We ran PBEsol on MnCoF2Cl2 [Cmmm] and found that its calculated band gap is 0.0 eV.
When Ni3PtCo3W [P-4m2, no. 115] is calculated with TPSS, the calculated band gap is 0.0 eV.
We ran PBE on ZrHf2IrSi4 [Pm] and found that its calculated band gap is 0.0 eV.
We ran PBE on NiSi2 [Fm-3m, no. 225] (+3% (111) biaxial strain, out-of-plane dimension fixed) and found that its calculated band gap is 0.0 eV.
We ran HSE06@PBE on SnO2 [P6222, no. 180] and found that its calculated band gap is 3.5 eV. When SnO2 (P42/mnm) is measured, the band gap is 3.6 eV (bulk).
We ran PBEsol on Hf3Nb4C3N4 [Cm] (-0.5% uniaxial strain along [010]) and found that its calculated band gap is 0.0 eV.
We ran LDA on CuAu-ordered GaAlAs2 [P-4m2, no. 115] ((110)-plane biaxial strain: +3%) and found that its calculated band gap is 0.3 eV.
We ran LDA on Ca3Pb [Pm-3m] (+1.6% uniaxial strain along [001]) and found that its calculated band gap is 0.0 eV.
When AlCuSe2 [R-3m, no. 166] is calculated with PBE+D3(BJ), the calculated band gap is 1.0 eV. When AlCuSe2 (chalcopyrite, I-42d) is measured, the band gap is 2.71 eV.
When Ge2Au2Te5 [P-3m1, no. 164] (ordered, space group P-3m1, 0% unlike pairs) is calculated with PBE, the calculated band gap is 0.0 eV.
We ran optB88-vdW on an ultrathin sheet of ZrSSe and found that its calculated band gap is 0.7 eV.
When HfZrW2S8 [C2/m] is calculated with HSE03, the calculated band gap is 0.0 eV.
When Ga3P2As [P-4m2, no. 115] (+1.5% strain applied along the [100] axis) is calculated with PBE, the calculated band gap is 1.2 eV.
We ran PBE on Al6NbTi [Cmmm, no. 65] (-1.5% strain applied along the [100] axis) and found that its calculated band gap is 0.0 eV.
When Zn3MgSe4 [Pm, no. 6] is calculated with LDA, the calculated band gap is 1.3 eV.
We ran PBE on SnGeSiSe6 [P2, no. 3] (remark: doubtful: the gap is so narrow that the bands may be crossed or inverted) and found that its calculated band gap is 0.1 eV.
We ran PBEsol on NiPd2MoGe2 [P-4m2, no. 115] and found that its calculated band gap is 0.0 eV.
We ran LDA on FeO [Fm-3m] (+3% uniaxial strain along [111]) and found that its calculated band gap is 0.0 eV.
We ran HSE06@PBE on Cs2SiF6 [Fm-3m, no. 225] and found that its calculated band gap is 9.4 eV.
When FeInLi2S4 [F222, no. 22] is calculated with PBE, the calculated band gap is 0.0 eV.
When low cristobalite (SiO2) is calculated with PBE, the calculated band gap is 6.9 eV. In the lab, SiO2 (phase not stated) shows a band gap of 9.0 eV (indirect).
When Zn3Mg2Se2Te3 [R3m, no. 160] is calculated with HSE06, the calculated band gap is 1.6 eV.
When ZrPt2GeN4 [Cm, no. 8] is calculated with optB88-vdW, the calculated band gap is 0.0 eV.
When tetragonal HfO2 ((001)-plane biaxial strain: -3%) is calculated with mBJ, the calculated band gap is 6.5 eV. Experimentally, unstrained HfO2 (phase not stated) has a band gap of 5.68 eV (approximate value).